DFT results

When the (110) surface of Pb2SSe (P4/mmm) (12.0 Å film) is calculated with DFT-LDA, the electron affinity is 3.71 eV.

We ran PET-OMat-S (machine-learned potential) on a neutral missing nitrogen atom in Ga3NO3 (R-3m) (28-atom cell, from the pure elements) and found that its ΔEf is 2.74 eV.

We ran DFT (PBE) on a sheet of CrMn2O6 and found that its electron affinity is 7.15 eV.

When the (111) surface of FeCo3 (Pm-3m) (6.0 Å film) is calculated with DFT (r2SCAN), the net magnetic moment μ is 2.09 μB/atom.